DFT results

We ran DFT-r2SCAN on rhombohedral Au2NiSn (R3m, #160) (+5.4% [1-100]/[0001] shear strain) and found that its density of states N(E) averaged over approximately E_F ± 0.2 eV is 0.521 states/eV per atom, its average Fermi velocity is 6.500 10⁵ m/s, its strain energy is 2.238 meV per atom and its shear stress is 0.803 GPa.

When tetragonal Ti4AuZn3 (P4/mmm, #123) is calculated with SCAN+rVV10, the density of states N(E) averaged over approximately E_F ± 0.2 eV is 1.075 states/eV per atom.